Computed values

YPdAs [P31m], neutral As vacancy (next to 3 Pd and 6 Y), 27-atom supercell, elemental reference states
functional: GGA-PBEsol
formation energy: 4.15 eV

YGe2TaO8 [I-4], neutral Ta-on-Ge antisite (site 1 of 2), 24-atom cell, from the pure elements
functional: r²SCAN
remark: doubtful: two programs disagree under PBEsol
formation energy: -2.40 eV